First-principles data

We ran PET-OMat-S (machine-learned potential) on trigonal intermetallic CoAuCuSn3 (P-3m1) and found that its c44 is 43.26 GPa, its Poisson's ratio (Voigt–Reuss–Hill average) is 0.343, its longitudinal sound velocity v_l (polycrystalline) is 3.677 km/s, its speed of sound (shear waves, polycrystal) is 1.797 km/s and its Debye characteristic temperature from elastic data is 222.4 K.
We ran BLYP on the (100) face of triclinic lanthanum cobalt nitride (LaCoN3) (P-1) (film thickness 8.1 Å) and found that its EA is 1.96 eV.
We ran HSE on Hf2PbC (P63/mmc) and found that its D(E) averaged from about 0.2 eV below to about 0.2 eV above E_F is 0.319 states/eV per atom.
When Bi_Si in orthorhombic Ca3SiO (Imma) (1 out of 8) is calculated with N12, the theoretical HOMO-LUMO gap is 0.000 eV.